crystal, space group, case, theory, result
strontium gold carbide Sr2AuC, -, "slab cut parallel to the (001) plane, about 10 Å thick", PBE+D3(BJ), workfunction 2.9 eV
intermetallic Ni2MnGa(100) slab, No. 139, 7.6 Å film, DFT-PBE, surface energy σ 1.8 J/m2